First-principles data

DFT (r2SCAN) run on AlAsIn₂P₂ (space group P3m1) finished: CBM effective mass = 0.10 mₑ
SCAN run on AlIn₂PSb₂ (space group I4̄m2) finished: CBM effective mass = 0.05 mₑ
MS2 run on cubic perovskite lead hafnate finished: CBM effective mass = 0.26 mₑ
r²SCAN+rVV10 run on Cl₈HgRb₄Zn (space group Pm) finished: CBM effective mass = 0.86 mₑ
LAK run on ClCsI₂Sn (space group Pmmm), [010] axis strained uniaxially by -1% finished: CBM effective mass = 0.86 mₑ
vdW-DF-cx run on Pb2SSe, sheet, +2% biaxial strain in its plane finished: CBM effective mass = 0.16 mₑ
DFT (PBE) run on InN₄ScY₂ (space group Cm) finished: CBM effective mass = 0.38 mₑ
GLLB-SC run on Cd₃MgSe₂Te₂ (space group P3m1) finished: CBM effective mass = 0.15 mₑ
WC run on cubic perovskite potassium trifluorozincate finished: CBM effective mass = 0.44 mₑ
mBJ run on YAlO3 (space group I4/mcm) finished: CBM effective mass = 0.74 mₑ
DFT (LDA) run on ordered Al₀.₅Ga₁.₅O₃ (space group R3) finished: CBM effective mass = 0.28 mₑ
r²SCAN+rVV10 run on As₂Pb₄S₅Te₂ (space group R3̄m) finished: CBM effective mass = 0.20 mₑ
DFT (PBEsol) run on Ba₃O₉SrTa₂ (space group P6₃/mmc), under biaxial strain of -0.8% in the (101̄0) plane finished: CBM effective mass = 1.27 mₑ
DFT (PBE) run on Al₂LaO₆Sb (space group R3) finished: CBM effective mass = 0.54 mₑ
DFT (PBEsol) run on ordered Sn₀.₅Si₀.₅O₂ (space group P2₁), [001] axis strained uniaxially by -1.5% finished: CBM effective mass = 0.59 mₑ
DFT (PBE) run on ordered Ge₀.₂Si₀.₈C (space group P3m1) finished: CBM effective mass = 0.38 mₑ
mBJ run on LaLuNb2O8 (space group I-4) finished: CBM effective mass = 4.01 mₑ
PBE+D3(BJ) run on F₈HfSn (space group P2) finished: CBM effective mass = 0.84 mₑ
r²SCAN+D3(BJ)-ATM run on Ca4GeN4 (space group P21/c), -3% biaxial strain in the (010) plane finished: CBM effective mass = 0.40 mₑ
DFT (PBEsol) run on O₅TiW (space group I4mm) (remark: doubtful) finished: CBM effective mass = 0.37 mₑ
DFT (PBE) run on lead indium niobate (space group Amm2), under biaxial strain of +1% in the (100) plane finished: CBM effective mass = 0.78 mₑ
revPBE run on nickel diiodide, two-dimensional (2D) nanosheet (remark: doubtful) finished: CBM effective mass = 0.98 mₑ
DFT (LDA) run on AlInN₃Sc (space group P3m1) finished: CBM effective mass = 0.53 mₑ
DFT (PBE) run on scheelite lanthanum niobate, shear strain of +1.5% between the [110] and [001] directions (remark: doubtful) finished: CBM effective mass = 3.34 mₑ
DFT (PBEsol) run on I₂KLiO₈ (space group R3̄m), under 7.5 GPa pressure finished: CBM effective mass = 0.37 mₑ
DFT (LDA) run on ordered Mg₀.₇₅Cd₀.₂₅S (space group P4̄3m), -4.5% (111) biaxial strain, out-of-plane dimension fixed finished: CBM effective mass = 0.24 mₑ
DFT (r2SCAN) run on matlockite-type ClFSr, under biaxial strain of +2.4% in the (001) plane finished: CBM effective mass = 0.55 mₑ
DFT (LDA) run on AlIn2N3 (space group Cmcm) finished: CBM effective mass = 0.10 mₑ
DFT (r2SCAN) run on BaO₆PbZr₂ (space group Pmm2) finished: CBM effective mass = 0.69 mₑ
PBE+D3(BJ) run on HfO₈Si₂Zr (space group Amm2), under 3 GPa pressure finished: CBM effective mass = 0.37 mₑ
DFT (PBE) run on ordered Sn₀.₁₂₅Si₀.₈₇₅C (space group R3m), under biaxial strain of +1% in the (0001) plane finished: CBM effective mass = 0.43 mₑ
PBEsol+D3(BJ) run on ordered MgS₀.₈₇₅Se₀.₁₂₅ (space group P3m1), [0001] axis strained uniaxially by +1% finished: CBM effective mass = 0.24 mₑ